First-principles data

| formula | system | functional | remark | reaction energy of filling the O vacancy (negative if favourable) (from ½N2, charge 0 when empty and -1 when filled, Fermi level at the conduction band minimum) [eV] | reaction energy of filling the O vacancy (negative if favourable) (from ½N2, charge +2 when empty and -1 when filled, Fermi level at the conduction band minimum) [eV] |
|---|---|---|---|---|---|
| N on O's site in amorphous InGaZnO4 | at an O site originally bonded to Ga at 1.89 Å, Zn at 1.95 Å, In at 2.12 Å | DFT-HSE06 | a learned potential made the glass; not checked against measurements, and a related check on crystals missed; one site in one model | -0.16 | -0.23 |